Compound, System, Method, Remark, Result
the gas-phase reaction SrCp2 + HF → SrCpF + CpH, -, ωB97M-V//PBE0-D3(BJ), not checked against measurements; the saddle lies below the separated products; the reactants first form a complex; the barrier from the reactants' complex may be much higher, "ΔH^‡ at 298 K for one step, referenced to isolated reactants -35.2 kJ mol⁻¹; apparent Gibbs free energy barrier of the single step at 298 K and 1 bar, relative to infinitely separated reactants 4 kJ mol⁻¹; apparent Gibbs free energy barrier of the single step at 500 K and 1 bar, relative to infinitely separated reactants 32 kJ mol⁻¹; apparent Gibbs free energy barrier of the single step at 700 K and 1 bar, relative to infinitely separated reactants 60 kJ mol⁻¹"
the gas-phase addition Mo((CH3)3CN)2(N(CH3)2)2 + NH3 → Mo((CH3)3CNH)((CH3)3CN)(N(CH3)2)2(NH2), -, PW6B95-D3(BJ)//ωB97X-D3(BJ), not checked against measurements, activation enthalpy ΔH‡ at 298 K for the singlet pathway from isolated reactants 100.5 kJ mol⁻¹
"BBr3 + SiH4 → BBr2SiH3 + HBr (silylation, gas phase)", -, ωB97M-V//ωB97X-D3(BJ), not checked against measurements, activation enthalpy ΔH‡ at 298 K for the singlet pathway from isolated reactants 154.8 kJ mol⁻¹
gas-phase reaction HfCl4 + HOSiH2OSiH2OH → Hf(OSiH2OSiH2OH)Cl3 + HCl, path: direct proton transfer from the second OH; second reactant: a molecular model of a pair of neighbouring silanols; surface modeled: silica, PBE0-D3(BJ)//ωB97X-D3(BJ), not checked against measurements; the saddle lies below the separated products, activation enthalpy ΔH‡ at 298 K for the singlet pathway from isolated reactants -62.2 kJ mol⁻¹
protonolysis reaction NbF5 + (CH3)2NNH2 → Nb(CH3N(CH3)NH)F4 + HF in the gas phase, -, PBE0-D3(BJ)//ωB97X-D3(BJ), the same calculation in ωB97M-V missed its lab check on activation energies; the saddle lies below the separated products, activation enthalpy ΔH‡ at 298 K for the singlet pathway from isolated reactants -7.0 kJ mol⁻¹
gas-phase abstraction Ir(MeCp)(chd) + OH → Ir(cyclo[C(CH2)CHCHCHCH])(chd) + H2O, "chd: 1,3-cyclohexadiene", ωB97M-V//ωB97X-D3(BJ), this method missed its lab check on activation energies, activation enthalpy at 298 K relative to the separated reactants on the doublet surface 1.5 kJ mol⁻¹
the gas-phase reaction SiCl4 + H2O → SiCl3(OH) + HCl, -, r2SCAN-D4//PBE0-D3(BJ), not checked against measurements; the barrier from the reactants' complex may be much higher, "ΔH^‡ at 298 K for one step, referenced to isolated reactants 76.5 kJ mol⁻¹"
the gas-phase reaction Ir(allyl)(CO)2 + NH3 → Ir(NH2)(CO)2 + propene, -, PBE0-D3(BJ), not checked against measurements; the saddle lies below the separated products; the barrier from the reactants' complex may be much higher, "ΔH^‡ at 298 K for one step, referenced to isolated reactants 48.5 kJ mol⁻¹; Eyring activation entropy of one step at 298 K and 1 bar, with separated reactants as reference -149 J/(mol K)"
exchange reaction Ga(CH3)3(g) + SiH2I2(g) → Ga(CH3)2I(g) + SiH2ICH3(g), -, PBE0-D3(BJ)//ωB97X-D3(BJ), not checked against measurements, activation enthalpy ΔH‡ at 298 K for the singlet pathway from isolated reactants 75.3 kJ mol⁻¹
the gas-phase reaction Nb(OEt)5 + H2O → Nb(OH)(OEt)4 + EtOH, -, PBE0-D3(BJ), not checked against measurements; the saddle lies below the separated products; the reactants first form a complex; the barrier from the reactants' complex may be much higher, "ΔH^‡ at 298 K for one step, referenced to isolated reactants -19.1 kJ mol⁻¹; Eyring activation entropy of one step at 298 K and 1 bar, with separated reactants as reference -169 J/(mol K)"
gas-phase reaction Si(CH3)3(NHSi(CH3)3) + SiF(OSiH3)3 → SiF(CH3)3 + Si(CH3)3(NHSi(OSiH3)3), second reactant: a molecular model of a fluoride; surface modeled: silica, ωB97M-V//ωB97X-D3(BJ), "not checked against measurements; part of the path wasn't followed, so the barrier may be higher", activation enthalpy ΔH‡ at 298 K for the singlet pathway from isolated reactants 83.2 kJ mol⁻¹
gas-phase reaction SiH4 → SiH2 + H2, -, ωB97M-V//PBE0-D3(BJ), this method missed its lab check; the saddle lies below the separated products, ΔH‡_298K for a single step 233.6 kJ mol⁻¹; one-step Gibbs energy of the transition state relative to the reactants at 298 K and 1 bar 227 kJ mol⁻¹; one-step Gibbs energy of the transition state relative to the reactants at 500 K and 1 bar 223 kJ mol⁻¹; one-step Gibbs energy of the transition state relative to the reactants at 700 K and 1 bar 219 kJ mol⁻¹
exchange reaction MoBr4(g) + Si2H6(g) → MoHBr3(g) + SiH3SiH2Br(g), -, ωB97M-V//ωB97X-D3(BJ), not checked against measurements, "TS enthalpy relative to isolated reactants (triplet surface, T = 298 K) 91.7 kJ mol⁻¹"
the gas-phase reaction Nb(NtBu)(NEt2)3 + NH3 → Nb(NtBu)(NH2)(NEt2)2 + HNEt2, -, PBE0-D3(BJ), not checked against measurements; the barrier from the reactants' complex may be much higher, "ΔH^‡ at 298 K for one step, referenced to isolated reactants 28.0 kJ mol⁻¹; Eyring activation entropy of one step at 298 K and 1 bar, with separated reactants as reference -178 J/(mol K)"
gas-phase reaction IrBr3 + NH3 → IrBr2(NH2) + HBr, -, r2SCAN-D4//PBE0-D3(BJ), not checked against measurements; the saddle lies below the separated products; a ground state's spin is unsure; the products need a change of spin; the barrier from the reactants' complex may be much higher, "ΔH^‡ at 298 K for one step, referenced to isolated reactants 24.4 kJ mol⁻¹"
gas-phase reaction SiI3N(C(CH3)(NCH(CH3)2))(CH(CH3)2) → CH3CH(CH3)NC(CH3)NC(CH3)CH3 + SiHI3, -, CCSD(T)//PBE0-D3(BJ), the same calculation in ωB97M-V missed its lab check on main-group barriers, "activation enthalpy ΔH‡ at 298 K, one step 212.3 kJ mol⁻¹"
the gas-phase reaction CoHF → Co + HF, -, CCSD(T)//PBE0-D3(BJ), not checked against measurements; a large T1 diagnostic; the program warned about an electronic state, ΔH‡_298K for a single step 239.9 kJ mol⁻¹
gas-phase reaction CH3CH2OH + cyclo[OSiH2OSiH2OSiH2OSiH2] → CH3CH2OSiH2OSiH2OSiH2OSiH2OH, second reactant: a molecular model of a siloxane ring of four Si; surface modeled: silica, PW6B95-D3(BJ)//ωB97X-D3(BJ), not checked against measurements, activation enthalpy ΔH‡ at 298 K for the singlet pathway from isolated reactants 88.4 kJ mol⁻¹
the gas-phase reaction Al(C2H5)2I → AlH(C2H5)I + C2H4, -, PBE0-D3(BJ), the same calculation in ωB97M-V missed its lab check on main-group barriers; the saddle lies below the separated products, "activation enthalpy ΔH‡ at 298 K, one step 130.9 kJ mol⁻¹; single-step activation entropy at 298 K and 1 bar -11 J/(mol K)"
gas-phase reaction Te(OtBu)2 + H2O → Te(OH)(OtBu) + tBuOH, -, ωB97M(2)//ωB97M-V, not checked against measurements; the barrier from the reactants' complex may be much higher, "ΔH^‡ at 298 K for one step, referenced to isolated reactants 62.6 kJ mol⁻¹"
gas-phase reaction ZrCl3(O2CH) → ZrHCl3 + CO2, -, CCSD(T)//PBE0-D3(BJ), not checked against measurements; the saddle lies below the separated products, ΔH‡_298K for a single step 177.4 kJ mol⁻¹
gas-phase reaction SiCl(CH3)3 + cyclo[OSiH2OSiH2OSiH2] → Si(CH3)3(OSiH2OSiH2OSiH2Cl), second reactant: a molecular model of a siloxane ring of three Si; surface modeled: silica, r2SCAN-D4//ωB97X-D3(BJ), "not checked against measurements; part of the path wasn't followed, so the barrier may be higher", activation enthalpy ΔH‡ at 298 K for the singlet pathway from isolated reactants 143.6 kJ mol⁻¹
gas-phase reaction La(NEtMe)3 → LaH(NEtMe)2 + MeN=CHMe, -, ωB97M(2)//PBE0-D3(BJ), not checked against measurements; the saddle lies below the separated products, ΔH‡_298K for a single step 88.8 kJ mol⁻¹
the gas-phase reaction TiCl3(NEtMe) → TiCl3(NHMe) + C2H4, -, ωB97M-V//PBE0-D3(BJ), not checked against measurements, ΔH‡_298K for a single step 298.4 kJ mol⁻¹; one-step Gibbs energy of the transition state relative to the reactants at 298 K and 1 bar 296 kJ mol⁻¹; one-step Gibbs energy of the transition state relative to the reactants at 500 K and 1 bar 295 kJ mol⁻¹; one-step Gibbs energy of the transition state relative to the reactants at 700 K and 1 bar 293 kJ mol⁻¹
gas-phase reaction Al(CH3CH(CH3)O)(CH3)2 → Al(CH3)3 + CH3CHO, -, RPBE//PBE0-D3(BJ), the same calculation in ωB97M-V missed its lab check on main-group barriers, "activation enthalpy ΔH‡ at 298 K, one step 141.3 kJ mol⁻¹"
gas-phase reaction AlF3 + H2O → AlF2(OH) + HF, -, PBE0-D3(BJ), not checked against measurements; the saddle lies below the separated products; the barrier from the reactants' complex may be much higher, "ΔH^‡ at 298 K for one step, referenced to isolated reactants 9.1 kJ mol⁻¹; Eyring activation entropy of one step at 298 K and 1 bar, with separated reactants as reference -124 J/(mol K)"
gas-phase reaction InEt2(hmds) + NH3 → InEt(NH2)(hmds) + C2H6, hmds: bis(trimethylsilyl)amido, ωB97M-V//PBE0-D3(BJ), not checked against measurements; the barrier from the reactants' complex may be much higher, "ΔH^‡ at 298 K for one step, referenced to isolated reactants 83.6 kJ mol⁻¹; apparent Gibbs free energy barrier of the single step at 298 K and 1 bar, relative to infinitely separated reactants 133 kJ mol⁻¹; apparent Gibbs free energy barrier of the single step at 500 K and 1 bar, relative to infinitely separated reactants 165 kJ mol⁻¹; apparent Gibbs free energy barrier of the single step at 700 K and 1 bar, relative to infinitely separated reactants 197 kJ mol⁻¹"
gas-phase reaction Ir(acac)(cod) → Ir(CH3)(cod) + CH3C(O)CHCO, "acac: acetylacetonate, cod: 1,5-cyclooctadiene", r2SCAN-D4//PBE0-D3(BJ), "the same calculation in ωB97M-V missed its lab check on main-group barriers; the saddle lies below the separated products; a bond opens before this saddle, over an unknown barrier", "activation enthalpy ΔH‡ at 298 K, one step 158.3 kJ mol⁻¹"
gas-phase reaction Al(Me-amd)(CH3)2 → Al(CH3)3 + CH3NCNCH3, "Me-amd: N,N'-dimethylacetamidinate", rev-vdW-DF2//PBE0-D3(BJ), "the same calculation in ωB97M-V missed its lab check on main-group barriers; the saddle lies below the separated products; a bond opens before this saddle, over an unknown barrier", "activation enthalpy ΔH‡ at 298 K, one step 225.3 kJ mol⁻¹"
gas-phase conversion of B(CH3)3 to BCl(CH3)2 via protonolysis by HCl with release of CH4, -, PBE0-D3(BJ)//ωB97X-D3(BJ), the same calculation in ωB97M-V missed its lab check on activation energies, activation enthalpy ΔH‡ at 298 K for the singlet pathway from isolated reactants 57.9 kJ mol⁻¹
the gas-phase reaction MoBr4 + H2 → MoHBr3 + HBr, -, r2SCAN-D4//ωB97M-V, not checked against measurements; the saddle lies below the separated products; oxidative addition wasn't searched, "ΔH^‡ at 298 K for one step, referenced to isolated reactants 113.2 kJ mol⁻¹"
addition reaction WO2Cl2 + SiH4 → WO(SiH3)(OH)Cl2 in the gas phase, -, ωB97M-V//ωB97X-D3(BJ), not checked against measurements, activation enthalpy ΔH‡ at 298 K for the singlet pathway from isolated reactants 164.2 kJ mol⁻¹